GeSi₃C₄(100) slab in Pmc2₁, orthorhombic
functional: DFT-r2SCAN
surface formation energy: 2.69 J/m^2

BaPd₂Sb₂(100) slab in P4/nmm, tetragonal
functional: DFT-r2SCAN
surface formation energy: 0.66 J/m^2

BeSiAsP(010) slab in Pmm2, orthorhombic
functional: DFT-r2SCAN
surface formation energy: 1.25 J/m^2

Rh₂PdSi(110) slab in Pnma, orthorhombic
functional: DFT-r2SCAN
remark: perhaps lowered by a distortion
surface formation energy: 1.94 J/m^2

LaInBiSb in C2/m, (11-1) surface
functional: r²SCAN+rVV10
remark: perhaps lowered by a distortion
surface formation energy: 0.73 J/m^2

tetragonal dizinc titanate(001) slab
functional: DFT-r2SCAN
remark: may be polar
surface formation energy: 1.63 J/m^2

Ir₂GeTe(110) slab in Pmc2₁, orthorhombic
functional: r²SCAN+rVV10
surface formation energy: 0.94 J/m^2

ScTi₂Os₃(103) slab in P4/mmm, tetragonal
functional: DFT-PBEsol
surface formation energy: 2.93 J/m^2

HfZr₂N₄(100) slab in Fd3̄m, cubic
functional: DFT-r2SCAN
surface formation energy: 1.21 J/m^2

Ba₂CdTaO₆(311) slab in Fm3̄m, cubic
functional: DFT-r2SCAN
remark: perhaps lowered by a distortion
surface formation energy: 0.93 J/m^2

Hf₂Co₂SnTe(201) slab in P4̄m2, tetragonal, spin-unpolarized
functional: r²SCAN+rVV10
remark: may be polar
surface formation energy: 2.18 J/m^2

Ba₂ZrNbO₆(110) slab in Fm3̄m, cubic
functional: DFT-r2SCAN
surface formation energy: 1.45 J/m^2

NaLa₂BiSeS(0001) slab in P3̄m1, trigonal
functional: r²SCAN+rVV10
remark: may be polar
surface formation energy: 0.82 J/m^2

Mg3Sb2 in Fdd2, (010) surface
functional: DFT-r2SCAN
surface formation energy: 0.40 J/m^2

Sb₄TeSe₅(101) slab in P2₁, monoclinic
functional: r²SCAN+rVV10
surface formation energy: 0.36 J/m^2

KSrP(101) slab in P4/nmm, tetragonal
functional: r²SCAN+rVV10
surface formation energy: 0.44 J/m^2

Mg₃W₂Mo₃N₁₀(0001) slab in P6₃/mmc, hexagonal
functional: DFT-r2SCAN
surface formation energy: 2.64 J/m^2

Y₂AsN(101̄4) slab in R3̄m, rhombohedral
functional: DFT-r2SCAN
surface formation energy: 0.68 J/m^2

BaMg₂BiSb(102) slab in Pnma, orthorhombic
functional: DFT-r2SCAN
surface formation energy: 0.54 J/m^2

stannite Cu₂HgSiTe₄(101) slab
functional: DFT-r2SCAN
surface formation energy: 0.35 J/m^2

SnGe₂O₆(110) slab in C2/c, monoclinic
functional: DFT-r2SCAN
surface formation energy: 0.93 J/m^2

AgCuHgGeTe₄(112) slab in I4̄, tetragonal
functional: r²SCAN+rVV10
surface formation energy: 0.46 J/m^2

MnPtO₃(0001) slab in R3̄, rhombohedral
functional: r²SCAN+U
surface formation energy: 0.67 J/m^2

Pt₅Si₃(111) slab in Amm2, orthorhombic
functional: DFT-PBEsol
surface formation energy: 1.58 J/m^2

Ti₃Mo₄C₇(101̄4) slab in R3̄m, rhombohedral
functional: DFT-r2SCAN
surface formation energy: 3.07 J/m^2

TiNbRu₂(041) slab in Cmmm, orthorhombic
functional: DFT-r2SCAN
surface formation energy: 2.31 J/m^2

Cs₂LiAsO₃(100) slab in P2₁/m, monoclinic
functional: DFT-r2SCAN
surface formation energy: 0.15 J/m^2

PdSn₂O₆(210) slab in P4₂/mnm, tetragonal
functional: DFT-r2SCAN
remark: may be polar
surface formation energy: 1.57 J/m^2

ZnTe₂(100) slab in Pa3̄, cubic
functional: r²SCAN+rVV10
surface formation energy: 0.32 J/m^2

ScGa₂(103) slab in Imma, orthorhombic
functional: DFT-r2SCAN
surface formation energy: 1.06 J/m^2

V₂Mo₃(011̄8) slab in R3̄m, rhombohedral
functional: DFT-r2SCAN
surface formation energy: 3.20 J/m^2

Ti₂Ta₂O₉(001) slab in I4₁/amd, tetragonal
functional: DFT-r2SCAN
remark: may be polar
surface formation energy: 1.00 J/m^2